Computed values

K2Ni3C14Te4 in #175; r²SCAN; enthalpy of formation: -0.19 eV atom⁻¹